Computed values

Compound & Space group & System & Theory & Remark & Result \\
\hline
TiI4 + (CH3)2NNH2 → Ti(CH3N(CH3)NH)I3 + HI (protonolysis, gas phase) & - & - & transition-state theory with Eckart tunneling on r2SCAN-D4//ωB97X-D3(BJ) & the same calculation in ωB97M-V missed its lab check on rates; overstated, as the saddle lies below the reactants & log10 k$_{HPL}$ at 100 °C (k in cm³/molecule/s) -14.7; log10 k$_{HPL}$ at 200 °C (k in cm³/molecule/s) -14.8; log10 k$_{HPL}$ at 300 °C (k in cm³/molecule/s) -14.9; log10 k$_{HPL}$ at 400 °C (k in cm³/molecule/s) -14.9 \\
the asymmetric 33.6° grain boundary (-2 -13 5)/(-3 -3 2) (Σ33) in fcc Ir & - & - & PBEsol with spin–orbit coupling + Landauer transport & the same calculation in r2SCAN missed its lab check & AR 0.693 fΩ m²; mean electron reflection probability for incidence from the ($\bar{2}$ $\bar{1}$3 5) grain 57.9 %; mean electron reflection probability for incidence from the ($\bar{3}$ $\bar{3}$ 2) grain 55.5 %; areal Landauer conductance 0.8189 ×10¹⁵ S/m² \\
zinc-blende GaP & F-43m & Cl on P's site, charge +2 & r2SCAN & such values missed their lab check, which had only other elements & initial-state Ga 2p core-level binding-energy shift relative to the perfect crystal, averaged over 4 atoms 2.7 Å from the defect center 1.30 eV; initial-state P 2p core-level binding-energy shift relative to the perfect crystal, averaged over 11 atoms 3.9 Å from the defect center 0.66 eV \\
a-SiO$_2$ (4.1 OH/nm²) & - & RuO4 adsorbed on a full inhibitor layer of 1,3-dimethylimidazol-2-ylidene (bound by IMe + H* → C5H9N2*; 0.7 per nm²), 1.45 nm² of surface per supercell & transition-state theory on HSE06-D3(BJ)//r2SCAN+rVV10 & not checked against measurements; one patch of a glass that a learned potential made; the slab has a lower form; with estimated vibrations & molecular desorption activation energy from the local Arrhenius slope at 250 °C 0.51 eV; base-10 logarithm of the rate constant for desorption of the intact molecule in s⁻¹ at 150 °C 9.3; base-10 logarithm of the rate constant for desorption of the intact molecule in s⁻¹ at 250 °C 10.5; base-10 logarithm of the rate constant for desorption of the intact molecule in s⁻¹ at 350 °C 11.3 \\
MoO((CH$_3$)$_3$CN) adsorbate on Mo(321) & - & - & rev-vdW-DF2 & - & molybdenum–oxygen bond length in the adsorbate 2.01 Å \\
SiHF$_3$/CoSi(100) with mixed Co/Si termination & - & - & r2SCAN+rVV10//rev-vdW-DF2 & the same calculation in rev-vdW-DF2 missed its lab check on binding energies; the slab's lower magnetic state isn't used & ΔG$_{ads}$ (harmonic approximation, 200 °C, 10 Pa) -0.24 eV; ΔG$_{ads}$ (harmonic approximation, 300 °C, 10 Pa) 0.00 eV; ΔG$_{ads}$ (harmonic approximation, 400 °C, 10 Pa) 0.24 eV \\
Si$_{36}$N$_{22}$C$_{28}$H$_{54}$ model of a-SiCN:H at 39 at% H & - & reaction Si-H + HCl → Si-Cl + H2 of one molecule with one Si-H bond, scissile bond 1.49 Å, one site picked for a low-lying TS, Si reaction center bound to 1 H, 1 N and 2 C, departing H bound to 1 Si & PBE0-D3(BJ) on r2SCAN+rVV10 geometries & the glass is a bond-switching model & computed electronic gap of the cell at k = 0 before the gas molecule enters 5.49 eV; computed band gap E$_g$ of the simulation cell (Γ point, pre-reactive complex) 5.54 eV; computed Γ-point band gap of the cell at the transition state 4.56 eV; computed cell bandgap at the Γ point after the reaction 5.57 eV \\
wurtzite GaN & P63mc & Fe on Ga's site next to a vacancy of N, charge 0, spin 2, about Cs symmetry, nucleus: Ga with 4 N at 1.95 Å, 3.22 Å from the atom with the most spin & r2SCAN on HSE06 geometries & the isotropic part lacks core polarization; in a test radical the isotropic part was over 25% off the all-electron value & isotropic hf interaction constant a of ⁶⁹Ga 12.4 MHz; Ga-69 dipolar hyperfine constant A$_{dip}$ (A∥ = A$_{iso}$ + 2A_dip) 1.12 MHz \\